DFT results

When H4 Ti2 Zr1 [I41/a] is calculated with r²SCAN, the mass density is 4.90 g/cm^3, the decomposition energy (negative if stable) is 37 meV/atom, the cohesive energy is 3.98 eV/atom and the DOS at the Fermi level is 0.32 per eV per atom.
We ran r²SCAN on Co6 Dy3 Sn5 [Immm] and found that its mass density is 9.21 g/cm^3, its decomposition energy (negative if stable) is 55 meV/atom and its DOS at the Fermi level is 0.61 per eV per atom.
When Mn1 Ni6 Zn1 [P4/mmm] is calculated with r²SCAN, the maximum on-site magnetic moment is 3.48 Bohr magnetons, the μ_0M_s is 0.88 T, the absolute value of the spin polarization at E_F is 40 % and the energy gain of the FM state over the most stable alternative spin configuration is 39 meV per magnetic atom.
We ran r²SCAN+U on F6 Mn1 Pt1 [R-3] and found that its magnetic moment is 0.0 μB/atom.
When a Fe1 S8 Ti4(11-1) slab [C2/m] is calculated with r²SCAN, the surface energy γ is 0.4 J/m2.
We ran r²SCAN+rVV10 on Cu1 F6 Nb1 [P42/mcm] and found that its mass density is 4.64 g/cm^3, its decomposition energy (negative if stable) is 58 meV/atom and its cohesive energy is 4.84 eV/atom.
When CoPt3 [Pm-3m] is calculated with r²SCAN, the calculated E_g is 0.0 eV.
When Co8Ir [I4/mmm] is calculated with r²SCAN, the ΔH_f is 0.0 eV/atom.
We ran derived from DFT (r²SCAN) on InSiS3 [R-3] and found that its starting DFT (r2SCAN) gap for G0W0 is 2.02 eV.
We ran G0W0@HSE06 on Cu1 F6 Sr2 [Cmce] and found that its minimum direct quasiparticle gap within a single spin channel (G_0W_0, HSE06 starting point) is 8.92 eV, its energy separation between spin-up and spin-down conduction band minima from one-shot GW on HSE06 is 0.81 eV, its E_g (G0W0/HSE06) is 8.36 eV and its exchange splitting of the valence band maximum from G0W0 on top of HSE06 is 0.45 eV.
We ran HSE on Rb2VO3 [Cmcm] and found that its ΔH_f is -2.2 eV/atom.
When Cs3Sb2Br9 [P-3m1] is calculated with r²SCAN+rVV10, the magnetic moment is 0.0 μB/atom.
We ran r²SCAN on Ga2 Pt5 Zn1 [Cmmm] and found that its energy of the top of the occupied d states is -1.30 eV.
We ran r²SCAN on the (101) surface of Sc2FeRh5B2 [P4/mbm] and found that its work function Φ is 3.7 eV.
When a Mn3 Os1 Ta4(111) slab [Pmmm] (spin-paired calculation) is calculated with r²SCAN, the work function Φ is 4.2 eV.
We ran r²SCAN on rock-salt CaTe [Fm-3m] and found that its mass density is 4.28 g/cm^3, its decomposition energy (negative if stable) is -1004 meV/atom and its cohesive energy is 4.10 eV/atom. Experimentally, it has a density of 4.33 g/cm³ (B1) and a cohesive energy of 662 kJ/mol (heats of formation).
We ran r²SCAN on N1 Ti3 Zn1 [Cmcm] and found that its rigidity modulus is 106 GPa and its Young's modulus is 260 GPa.
When As1 S2 [P21] is calculated with HSE, the calculated E_g is 2.1 eV.
When Co2 Ge1 In1 [Fm-3m] is calculated with r²SCAN, the ΔH_f is 0.2 eV/atom.
We ran PBEsol+DMFT at 600 K with a fixed double counting, paramagnetic on Mo1 Nb2 Ti3 [P21/m] and found that its charge gap of the paramagnetic DMFT solution is 0.0 eV, its m*/m_band (DMFT) is 1.14, its DMFT-calculated electronic heat capacity coefficient per f.u. is 19.1 mJ/(mol K²), its largest equal-time local moment ⟨m_z²⟩^(1/2) from dynamical mean-field theory (DMFT) is 1.76 Bohr magnetons and its largest long-lived local moment along one axis in paramagnetic DMFT is 0.20 Bohr magnetons.
We ran the RPA on formation and cohesion (on r²SCAN's orbitals) on Mn1 Ni1 Si2 [P21] (remark: from α-Mn) and found that its RPA-calculated E_form is -0.33 eV/atom.
We ran r²SCAN on the (10-17) surface of NaScSe2 [R-3m] and found that its surface energy γ is 0.5 J/m2.
We ran PBEsol+DMFT at 600 K with a fixed double counting on Si2 Ti1 Zr1 [Pmn21] (double counting: fixed, bands: pbesol, kelvin: 600) and found that its share of the density of states projected onto magnetic ions at the poorer gap edge in dynamical mean-field theory (0 if there is no gap or a wide band sets it) is 0.00 %.
We ran r²SCAN on Fe7Ni2 [P-3m1] and found that its ΔH_f is 0.0 eV/atom.
We ran derived from r²SCAN and from the RPA on formation and cohesion (on r²SCAN's orbitals) on Nb2 Si1 V3 [P63/mmc] and found that its unsigned error in the DFT E_form relative to RPA is 0.038 eV/atom.
We ran r²SCAN on Ti5Fe4Sb4 [R3m] and found that its rigidity modulus is 63 GPa and its Young's modulus is 158 GPa.
We ran r²SCAN on P4 Pd3 Pr2 [P-4m2] and found that its mass density is 7.20 g/cm^3, its decomposition energy (negative if stable) is 24 meV/atom and its DOS at the Fermi level is 0.31 per eV per atom.
When H6 Mg1 Zr2 [P-3m1] is calculated with r²SCAN, the magnetic moment is 0.0 μB/atom.
We ran r²SCAN on Ge1 Na4 O4 [P-1] and found that its mass density is 3.14 g/cm^3, its decomposition energy (negative if stable) is -123 meV/atom and its cohesive energy is 4.05 eV/atom.
We ran HSE on C3 Ca2 Mg1 O9 [P31c] and found that its calculated min. direct gap is 7.16 eV.
When Mn1 O8 P2 W1 [P21/m] is calculated with r²SCAN+U, the maximum on-site magnetic moment is 4.14 Bohr magnetons, the μ_0M_s is 0.00 T and the energy gain of the FM state over the most stable alternative spin configuration is -14 meV per magnetic atom.
When a Co1 Fe5(131) slab [Cmmm] is calculated with r²SCAN, the work function Φ is 4.9 eV.